First-principles data

InAl4BAs6 in P3m1
functional: SevenNet-0 (machine-learned potential)
elastic stiffness constant C44: 24.49 GPa
ν_H: 0.307
empirical Vickers hardness estimate: 4.380 GPa
polycrystalline longitudinal sound velocity: 5.009 km s⁻¹
transverse sound velocity v_t of the polycrystalline aggregate: 2.644 km s⁻¹
Debye temperature derived from elastic moduli: 310.4 K

ordered BaGa₀.₅Al₀.₅ in #160
functional: LDA
elastic stiffness constant C44: 1.70 GPa
ν_H: 0.344

ordered LuTe₀.₅S₀.₅ in #160
functional: PET-MAD-S 1.6 (machine-learned potential)
elastic stiffness constant C44: 68.08 GPa
ν_H: 0.245
polycrystalline longitudinal sound velocity: 4.071 km s⁻¹
transverse sound velocity v_t of the polycrystalline aggregate: 2.366 km s⁻¹
Debye temperature derived from elastic moduli: 274.5 K

ZnRhSr in #187
functional: PET-OMat-S (machine-learned potential)
elastic stiffness constant C44: 22.14 GPa
ν_H: 0.346
polycrystalline longitudinal sound velocity: 3.740 km s⁻¹
transverse sound velocity v_t of the polycrystalline aggregate: 1.813 km s⁻¹
Debye temperature derived from elastic moduli: 211.0 K

Ni₅Co₄ in #139
functional: MACE-MPA-0 (machine-learned potential)
elastic stiffness constant C44: 146.7 GPa
ν_H: 0.279
polycrystalline longitudinal sound velocity: 6.452 km s⁻¹
transverse sound velocity v_t of the polycrystalline aggregate: 3.572 km s⁻¹
Debye temperature derived from elastic moduli: 533.1 K

CuCa₂Sr in #99
functional: PET-OMat-S (machine-learned potential)
elastic stiffness constant C44: 12.10 GPa
ν_H: 0.271
polycrystalline longitudinal sound velocity: 3.497 km s⁻¹
transverse sound velocity v_t of the polycrystalline aggregate: 1.960 km s⁻¹
Debye temperature derived from elastic moduli: 200.1 K

Pb5SSe2Te2 in R3m
functional: PET-OMAD-S (machine-learned potential)
elastic stiffness constant C44: 41.28 GPa
ν_H: 0.296
polycrystalline longitudinal sound velocity: 3.009 km s⁻¹
transverse sound velocity v_t of the polycrystalline aggregate: 1.619 km s⁻¹
Debye temperature derived from elastic moduli: 173.6 K

ZnGeO₃ ilmenite
functional: PET-OMAD-S (machine-learned potential)
elastic stiffness constant C44: 24.18 GPa
ω_max(Γ) of the simulation cell: 673.8 cm^-1
ν_H: 0.365
polycrystalline longitudinal sound velocity: 6.355 km s⁻¹
transverse sound velocity v_t of the polycrystalline aggregate: 2.927 km s⁻¹
Debye temperature derived from elastic moduli: 457.0 K

InB₅P₆ in #146
functional: PET-OMat-S (machine-learned potential)
elastic stiffness constant C44: 93.61 GPa
ν_H: 0.183
empirical Vickers hardness estimate: 15.40 GPa
polycrystalline longitudinal sound velocity: 8.565 km s⁻¹
transverse sound velocity v_t of the polycrystalline aggregate: 5.336 km s⁻¹
Debye temperature derived from elastic moduli: 731.6 K

Hg2Zn3SSe4 in R3m
functional: PBEsol
elastic stiffness constant C44: 19.31 GPa
ν_H: 0.340
polycrystalline longitudinal sound velocity: 3.696 km s⁻¹
transverse sound velocity v_t of the polycrystalline aggregate: 1.819 km s⁻¹
Debye temperature derived from elastic moduli: 210.4 K

CuAg₂AsTe₄ in #82
functional: MACE-MPA-0 (machine-learned potential)
elastic stiffness constant C44: 10.69 GPa
ν_H: 0.387
polycrystalline longitudinal sound velocity: 2.896 km s⁻¹
transverse sound velocity v_t of the polycrystalline aggregate: 1.243 km s⁻¹
Debye temperature derived from elastic moduli: 133.6 K

In3Ga3P4As2 in P3m1
functional: PBEsol
elastic stiffness constant C44: 29.08 GPa
ν_H: 0.277
empirical Vickers hardness estimate: 5.454 GPa
polycrystalline longitudinal sound velocity: 4.905 km s⁻¹
transverse sound velocity v_t of the polycrystalline aggregate: 2.727 km s⁻¹
Debye temperature derived from elastic moduli: 315.3 K

GaZnAuSr in #160
functional: MACE-MPA-0 (machine-learned potential)
elastic stiffness constant C44: 15.67 GPa
ν_H: 0.310
polycrystalline longitudinal sound velocity: 3.194 km s⁻¹
transverse sound velocity v_t of the polycrystalline aggregate: 1.676 km s⁻¹
Debye temperature derived from elastic moduli: 192.5 K

NiCaSi₂ in #160
functional: SevenNet-0 (machine-learned potential)
elastic stiffness constant C44: 28.27 GPa
ν_H: 0.336
polycrystalline longitudinal sound velocity: 5.457 km s⁻¹
transverse sound velocity v_t of the polycrystalline aggregate: 2.712 km s⁻¹
Debye temperature derived from elastic moduli: 346.9 K

BaGe₃Si in #107
functional: PET-MAD-S 1.6 (machine-learned potential)
remark: doubtful: it relaxed to a cell whose proportions differ from the given one's by over 8%
elastic stiffness constant C44: 6.35 GPa
ν_H: 0.405
polycrystalline longitudinal sound velocity: 3.287 km s⁻¹
transverse sound velocity v_t of the polycrystalline aggregate: 1.313 km s⁻¹
Debye temperature derived from elastic moduli: 156.0 K

ScInN2 in P4/nmm
functional: SevenNet-0 (machine-learned potential)
elastic stiffness constant C44: 100.9 GPa
ν_H: 0.283
polycrystalline longitudinal sound velocity: 6.886 km s⁻¹
transverse sound velocity v_t of the polycrystalline aggregate: 3.787 km s⁻¹
Debye temperature derived from elastic moduli: 545.6 K

SnGe3Si8 in P3m1
functional: GFN1-xTB (tight binding)
elastic stiffness constant C44: 31.32 GPa
ν_H: 0.300
empirical Vickers hardness estimate: 5.287 GPa
polycrystalline longitudinal sound velocity: 6.060 km s⁻¹
transverse sound velocity v_t of the polycrystalline aggregate: 3.241 km s⁻¹
Debye temperature derived from elastic moduli: 377.3 K

SnCoCl₆ in #148
functional: PBEsol
elastic stiffness constant C44: 28.86 GPa
ω_max(Γ) of the simulation cell: 277.0 cm^-1
maximum local spin moment: 2.429 μ_B
ν_H: 0.211
polycrystalline longitudinal sound velocity: 4.027 km s⁻¹
transverse sound velocity v_t of the polycrystalline aggregate: 2.436 km s⁻¹

CuAgSn in P4/nmm
functional: PET-OMat-S (machine-learned potential)
elastic stiffness constant C44: 3.87 GPa
ν_H: 0.418
polycrystalline longitudinal sound velocity: 3.235 km s⁻¹
transverse sound velocity v_t of the polycrystalline aggregate: 1.216 km s⁻¹
Debye temperature derived from elastic moduli: 150.7 K

Ag₃PdZr₄ in #123
functional: MACE-MPA-0 (machine-learned potential)
elastic stiffness constant C44: 51.89 GPa
ν_H: 0.379
polycrystalline longitudinal sound velocity: 4.132 km s⁻¹
transverse sound velocity v_t of the polycrystalline aggregate: 1.825 km s⁻¹
Debye temperature derived from elastic moduli: 227.2 K

RuCs₂ClBr₅ in #107
functional: PET-OMat-S (machine-learned potential)
elastic stiffness constant C44: 6.16 GPa
ν_H: 0.241
polycrystalline longitudinal sound velocity: 1.914 km s⁻¹
transverse sound velocity v_t of the polycrystalline aggregate: 1.117 km s⁻¹
Debye temperature derived from elastic moduli: 111.5 K

TiRuGa in P-62m
functional: PET-OMat-S (machine-learned potential)
elastic stiffness constant C44: 87.09 GPa
ν_H: 0.349
polycrystalline longitudinal sound velocity: 5.512 km s⁻¹
transverse sound velocity v_t of the polycrystalline aggregate: 2.651 km s⁻¹
Debye temperature derived from elastic moduli: 360.3 K

Al₃CuRu₂ in #123
functional: PET-OMat-S (machine-learned potential)
elastic stiffness constant C44: 93.50 GPa
ν_H: 0.258
polycrystalline longitudinal sound velocity: 6.331 km s⁻¹
transverse sound velocity v_t of the polycrystalline aggregate: 3.616 km s⁻¹
Debye temperature derived from elastic moduli: 502.3 K

MgRuNi2C in P4/mmm
functional: PET-OMat-S (machine-learned potential)
elastic stiffness constant C44: 90.13 GPa
ν_H: 0.277
polycrystalline longitudinal sound velocity: 6.614 km s⁻¹
transverse sound velocity v_t of the polycrystalline aggregate: 3.676 km s⁻¹
Debye temperature derived from elastic moduli: 535.8 K

CdSiP₂ in #122
functional: r2SCAN
elastic stiffness constant C44: 58.57 GPa
ω_max(Γ) of the simulation cell: 477.9 cm^-1
ν_H: 0.280
polycrystalline longitudinal sound velocity: 5.967 km s⁻¹
transverse sound velocity v_t of the polycrystalline aggregate: 3.297 km s⁻¹
Debye temperature derived from elastic moduli: 394.9 K
expt.: Debye temperature = 282 K (chalcopyrite)

CuAuLa₂ in #225
functional: HSE06
elastic stiffness constant C44: 21.96 GPa
ν_H: 0.338
polycrystalline longitudinal sound velocity: 3.241 km s⁻¹
transverse sound velocity v_t of the polycrystalline aggregate: 1.603 km s⁻¹
Debye temperature derived from elastic moduli: 180.4 K

SnAgY₂ in #225
functional: r2SCAN
elastic stiffness constant C44: 41.05 GPa
ν_H: 0.328
polycrystalline longitudinal sound velocity: 4.032 km s⁻¹
transverse sound velocity v_t of the polycrystalline aggregate: 2.039 km s⁻¹
Debye temperature derived from elastic moduli: 232.3 K

InCuNi₂ in #123
functional: MACE-MPA-0 (machine-learned potential)
elastic stiffness constant C44: 98.94 GPa
ν_H: 0.311
polycrystalline longitudinal sound velocity: 4.884 km s⁻¹
transverse sound velocity v_t of the polycrystalline aggregate: 2.558 km s⁻¹
Debye temperature derived from elastic moduli: 358.5 K

BeMgGe₂P₄ in #82
functional: PET-OMAD-S (machine-learned potential)
elastic stiffness constant C44: 50.66 GPa
ν_H: 0.282
polycrystalline longitudinal sound velocity: 6.333 km s⁻¹
transverse sound velocity v_t of the polycrystalline aggregate: 3.488 km s⁻¹
Debye temperature derived from elastic moduli: 429.8 K

RbCsO in F-43m
functional: LDA
elastic stiffness constant C44: 1.81 GPa
ν_H: 0.381

Ag₂Mg₂Ca in #139
functional: PET-MAD-S 1.6 (machine-learned potential)
elastic stiffness constant C44: 20.02 GPa
ν_H: 0.360

SrSbH in #160
functional: PBEsol
elastic stiffness constant C44: 23.12 GPa
ν_H: 0.282
polycrystalline longitudinal sound velocity: 3.314 km s⁻¹
transverse sound velocity v_t of the polycrystalline aggregate: 1.825 km s⁻¹
Debye temperature derived from elastic moduli: 206.6 K